DFT results

compound	symmetry	method	result
In₄Mg₂Sr	I4/mmm	r²SCAN	electron occupation of the 5s subshell per indium atom 1.4; centroid of the occupied In 5s PDOS (E_F = 0) -5.47 eV; electron occupation of the 5p subshell per indium atom 2.6; centroid of the occupied In 5p PDOS (E_F = 0) -2.74 eV
TaCrP	P-62m	r²SCAN	electron occupation of the 5d subshell per tantalum atom 4.2; centroid of the occupied Ta 5d PDOS (E_F = 0) -3.40 eV; electron occupation of the 3d subshell per chromium atom 5.3; centroid of the occupied Cr 3d PDOS (E_F = 0) -2.16 eV; electron occupation of the 3p subshell per phosphorus atom 3.6; centroid of the occupied P 3p PDOS (E_F = 0) -5.64 eV
YW4O12	Fmmm	r2SCAN+U	electron occupation of the 4d subshell per yttrium atom 1.1; centroid of the occupied Y 4d PDOS (E_F = 0) -5.86 eV; electron occupation of the 5d subshell per tungsten atom 3.2; centroid of the occupied W 5d PDOS (E_F = 0) -6.12 eV; electron occupation of the 2p subshell per oxygen atom 4.9; centroid of the occupied O 2p PDOS (E_F = 0) -5.34 eV
Zn2GaSiAs4	I-42m	r²SCAN	electron occupation of the 3d subshell per zinc atom 10; centroid of the occupied Zn 3d PDOS (E_F = 0) -6.84 eV; electron occupation of the 4s subshell per gallium atom 1.1; centroid of the occupied Ga 4s PDOS (E_F = 0) -7.05 eV; electron occupation of the 4p subshell per gallium atom 1.9; electron occupation of the 3p subshell per silicon atom 2.4